Simulation summary

Q: What does rev-vdW-DF2//r2SCAN+rVV10 give for the etch step (*Si)Si(OH)3 + H2O(g) → *SiH + Si(OH)4(g) (H2O breaking the last Si-Si back bond; once the site has reacted with 2 H2O) on H/Si0.5Ge0.5(100)-(2×1) at a coverage of one H on each dimer atom (Si center with initial d(Si–O) = 1.63, 1.64, 1.64 Å and d(Si–Si) = 2.35 Å, breaking the 2.35 Å bond, cell area 1.22 nm²) (remark: not checked against measurements; may include the relief of strain in an etched pit; one random arrangement of the alloy)?
A: The reaction energy from separated reactants to separated products is -0.85 eV, the final-state energy relative to the separated reactants (products still adsorbed) is -1.30 eV and the E_des of the gaseous product is 0.45 eV.

Task: estimate the LDA on r2SCAN+rVV10 geometries result for a ferroelectric Pca2_1 Hf0.5Zr0.5O2(111) film sandwiched between Ru(0001) electrodes under short-circuit conditions (6 cation planes thick, ordered alloy, hcp Ru strained to fit the film, single domain, polarization counted from cubic fluorite, with Ga in place of all the outermost cations and 1/2 O removed for each outermost cation at its top interface, polarized away from the top interface) (remark: not checked against measurements).
Answer: top-interface n-type SBH change from its stoichiometric value 0.38 eV

Task: estimate the RPBE result for F_i at the t-MoSi2(110)/Ru(0001) commensurate interface (interfacial solute density of one atom per 1.24 nm², 7:19 surface cells in coincidence at 4.2°, ruthenium layer strained by 1.6% and 1.3%) (remark: the same calculation in r2SCAN missed its lab check; an idealized interface, with no sites tried inside the Ru; the conductor would break within itself first).
Answer: Rice-Wang strengthening energy per solute atom (positive = strengthening, negative = embrittling), solute remaining on the MoSi2 surface -4.18 eV

Q: What does r2SCAN with half a core hole give for an O atom (neighbours Ga at 1.85 Å (which has 5 O), Ga at 1.86 Å (5 O), Zn at 1.87 Å (4 O)) in amorphous oxide of Ga and Zn in the atomic ratio 2:1 (sample 2, generated by quenching, no defect introduced, smeared by 1 eV, energy axis anchored to the peak position measured for ZnO) (remark: not checked against measurements; a learned potential made the glass)?
A: The cross section at the 1st of 3 maxima in the O K-edge NEXAFS spectrum is 1.12 Mb, the O K-edge XAS intensity at the top of peak 2 of 3 (as a cross section) is 0.86 Mb and the O K-edge XAS peak height (absolute cross section, 3rd of 3 peaks) is 0.51 Mb.

Q: What does r²SCAN give for an O vacancy holding one H in amorphous Sn-Zn oxide (Sn:Zn = 1:1) (charge -1, with H bonded to Zn at 1.73 Å, Zn at 1.86 Å, Zn at 2.13 Å, and 2.43 Å from the nearest O) (remark: a learned potential made the glass; this method's wavenumbers just missed their lab check)?
A: The highest harmonic vibrational frequency of H is 1202 cm-1 and the QB(H) is -0.46 e.

Q: What does r2SCAN+rVV10 give for the band of the rock of CH3 bonded to Si (mixed with the antisymmetric Si-C stretch of CH3 bonded to Si; the 2nd highest in wavenumber of 3 such; 2 modes per cell) at the reacting site before the step O-SiMe3* + BCl3 → O-BCl2* + SiMe3Cl (earlier: SiMe3(NMe2) binds at O-H and loses NMe2 as HNMe2) on hydroxylated α-cristobalite SiO2(101) (single silanols, 4.9 OH/nm²) (supercell cross-section 1.6 nm²)?
A: The proportion of the band due to the named motion is 58 %.

Task: estimate the r2SCAN+rVV10//rev-vdW-DF2 result for Ir(Me-amd)(CO)2 adsorbed on Ir(111) precovered with 5.6 CO per nm² (1.61 nm² cell, Me-amd: N,N'-dimethylacetamidinate) (remark: the same calculation in rev-vdW-DF2 missed its lab check on clean surfaces).
Answer: ΔE_ads (negative for stable adsorption) -3.10 eV and change in adsorption energy relative to the clean surface (positive = weaker binding) 0.86 eV

Q: What does HSE06+D3(BJ)//r2SCAN+rVV10 give for Zn_4 on hydroxylated α-Al2O3(0001) (15.3 bridging OH nm⁻²) (most stable structure located, not reacted with the substrate) (remark: the same calculation in r2SCAN+rVV10 missed its lab check)?
A: The energy released per atom when isolated adatoms aggregate into the cluster (positive if exothermic) is 0.11 eV, the Eb = (E_slab + n E_atom − E_cluster/slab)/n is 0.47 eV and the fragmentation energy into adsorbed clusters of 2 and 2 atoms is 0.35 eV.